DFT results

LAK on r2SCAN geometries predicts that an O atom (bonded to 1 In, 2 Ga and 1 Zn; 2.80 Å from the defect) at an O vacancy holding one H (charge -1; as H on metal; the missing O was bonded to 2 In, 1 Ga and 1 Zn; nearest metals Ga at 2.1 Å, In at 2.1 Å, Zn at 2.4 Å, In at 2.5 Å and In at 3.6 Å) in amorphous indium gallium zinc oxide with an atomic ratio of In:Ga:Zn = 3:2:1 (remark: such values missed their lab check; a learned potential made the glass; metals trap two of the electrons, and in HSE06 such forms are almost never as stable as charge +1; includes a lasting rearrangement of the glass) has a ¹⁷O quadrupolar coupling constant C_Q of 3.19 MHz.
LAK on r2SCAN geometries predicts that an O atom (bonded to 3 In and 1 Zn; 2.58 Å from the defect) at an O vacancy holding one H (charge +1; as H on metal; the missing O was bonded to 2 Ga and 1 Zn; nearest metals Ga at 1.8 Å, Ga at 2.0 Å, Zn at 2.7 Å, Zn at 2.9 Å and Zn at 3.2 Å) in amorphous InGaZnO4 generated with a cooling rate of 3 K/ps (remark: such values missed their lab check; a learned potential made the glass) has a ¹⁷O quadrupolar coupling constant C_Q of 1.71 MHz.
r2SCAN predicts that an O atom (bonded to 3 In and 1 Zn; 2.93 Å from the defect) at an O vacancy holding one H (charge -1; as H on metal; the missing O was bonded to 2 In and 1 Ga; nearest metals Ga at 1.9 Å, In at 2.2 Å, In at 2.5 Å, In at 3.5 Å and In at 3.7 Å) in amorphous indium gallium zinc oxide with an atomic ratio of In:Ga:Zn = 3:1:1 (remark: such values missed their lab check; a learned potential made the glass; it may ionize in a larger cell; metals trap two of the electrons, and in HSE06 such forms are almost never as stable as charge +1) has a ¹⁷O quadrupolar coupling constant C_Q of 3.36 MHz and an asymmetry parameter of the nuclear quadrupole interaction of 0.74.
LAK on r2SCAN geometries predicts that an O atom (bonded to 1 In, 1 Ga and 2 Zn at 1.86 to 2.22 Å) in amorphous indium gallium zinc oxide with an atomic ratio of In:Ga:Zn = 1:3:2 (quenched structure 7, no defects) (remark: such values missed their lab check; a learned potential made the glass) has a ¹⁷O quadrupolar coupling constant C_Q of -3.25 MHz.
LAK on r2SCAN geometries predicts that an O atom (bonded to 2 Ga and 1 Zn; 3.25 Å from the defect) at interstitial H (charge +1; as a hydroxyl; nearest metals Ga at 2.4 Å, Ga at 2.5 Å, Ga at 2.5 Å, Zn at 2.6 Å and Zn at 2.7 Å) in non-crystalline Ga-Zn oxide of metal composition Ga:Zn = 1:1 (remark: such values missed their lab check; a learned potential made the glass) has a ¹⁷O quadrupolar coupling constant C_Q of 6.03 MHz.
r2SCAN gives an O atom (bonded to 2 In and 1 Ga; 2.76 Å from the defect) at interstitial H (charge -1; as H on metal; nearest metals In at 1.8 Å, In at 2.1 Å, In at 3.1 Å, In at 3.5 Å and In at 3.7 Å) in non-crystalline In-Ga oxide of metal composition In:Ga = 3:1 (remark: such values missed their lab check; a learned potential made the glass; usually not the lowest form at this charge) a ¹⁷O quadrupolar coupling constant C_Q of 5.42 MHz and an asymmetry parameter of the nuclear quadrupole interaction of 0.48.
LAK on r2SCAN geometries gives an O atom (of a hydroxyl; neighbours In at 2.17 Å (which has 6 O), In at 2.19 Å (6 O), In at 2.24 Å (6 O); H at 1.013 Å; 1.01 Å from the defect) at interstitial H (charge +1; as a hydroxyl; nearest metals In at 2.4 Å, In at 2.6 Å, In at 2.7 Å, In at 2.7 Å and Ga at 2.9 Å) in non-crystalline In-Ga oxide of metal composition In:Ga = 2:1 (remark: such values missed their lab check; a learned potential made the glass; the sign means little, as η is near 1) a ¹⁷O quadrupolar coupling constant C_Q of -3.84 MHz and an asymmetry parameter of the nuclear quadrupole interaction of 0.69.
r2SCAN with semicore states predicts that an O atom (bonded to 2 In and 2 Ga at 1.90 to 2.28 Å) in amorphous In-Ga-Zn oxide (In:Ga:Zn = 2:2:1) (defect-free, quenched sample 6) (remark: such values missed their lab check; a learned potential made the glass) has a ¹⁷O quadrupolar coupling constant C_Q of 2.78 MHz.